First-principles data

Compound & Functional & Remark & Result \\
\hline
Pd(100)–BiOI monolayer interface & r²SCAN+rVV10 with HSE06 band edges & this method failed a lab check: a barrier's change between two contacts, against spectra & E_c − E_F at the interface -0.344 eV \\
Sr0.7Al0.3O1.15/4H-SiC interface & r²SCAN with hybrid band edges & a learned potential made the glass; this method failed a lab check: barrier for electrons & electron barrier height 0.33 eV \\
NiSi(001) deposited on Bi4Ge3O12(100) & r²SCAN+rVV10 with HSE06 band edges & this method failed a lab check: a barrier's change between two metals on one substrate & E_c − E_F at the interface 1.48 eV \\
NbS2–BiOCl monolayer interface & r²SCAN+rVV10 with HSE06 band edges & this method failed a lab check: a barrier's change between two contacts, against spectra & E_c − E_F at the interface 1.449 eV \\
Mo3Si(111) deposited on Ge4As2Te7(0001) & r²SCAN+rVV10 with HSE06 band edges & this method failed a lab check: a barrier's change between two metals on one substrate & E_c − E_F at the interface 0.18 eV \\
I4/mmm VNi3(101) on Pbca PdSe2(001) & r²SCAN+rVV10 with HSE06 band edges & this method failed a lab check: a barrier's change between two metals on one substrate & E_c − E_F at the interface 0.23 eV \\
Cu(110) deposited on Ge4As2Te7(0001) & r²SCAN+rVV10 with HSE06 band edges & this method failed a lab check: a barrier's change between two metals on one substrate & E_c − E_F at the interface -0.06 eV; E_F − E_v at the interface 0.18 eV \\
Na(110) coating on LiAlO2(100) (γ-LiAlO2 structure) & r²SCAN+rVV10 with HSE06 band edges & - & E_c − E_F at the interface 1.65 eV \\
monolayer BiOBr on Ir(111) & r²SCAN+rVV10 with HSE06 band edges & this method failed a lab check: a barrier's change between two contacts, against spectra & E_c − E_F at the interface -0.057 eV \\
ZrGe(001) deposited on Bi2In4S9(101) & r²SCAN+rVV10 with HSE06 band edges & this method failed a lab check: a barrier's change between two metals on one substrate & E_c − E_F at the interface 0.23 eV \\
TiO1.71N0.19/InGaP2 interface & r²SCAN with hybrid band edges & a learned potential made the glass; this method failed its lab check & electron barrier height 0.478 eV \\
Ni(001) coating on LiTaO3(11−20) (lithium niobate structure) & r²SCAN+rVV10 with HSE06 band edges & - & E_c − E_F at the interface 1.63 eV \\
Zr(0001)–Bi2Se3 monolayer interface & r²SCAN+rVV10 with HSE06 band edges & the sheet didn't stay whole; this method failed a lab check: a barrier's change between two contacts, against spectra & E_c − E_F at the interface -0.662 eV \\
NbC(100)–BiOCl monolayer interface & r²SCAN+rVV10 with HSE06 band edges & this method failed a lab check: a barrier's change between two contacts, against spectra & E_c − E_F at the interface -0.541 eV \\
monolayer BiOI on Pt3Sn(111) & r²SCAN+rVV10 with HSE06 band edges & this method failed a lab check: a barrier's change between two contacts, against spectra & E_c − E_F at the interface -0.053 eV \\
NbIr3 deposited on In2AsP(001) & r²SCAN with HSE06 band edges & this method failed its lab check & E_c − E_F at the interface 0.07 eV; E_F − E_v at the interface 0.68 eV \\